Crystal  Theory  Remark  E_f [eV/atom]
β-Nb3Br8  B3LYP  it relaxed far from the starting structure  -1.12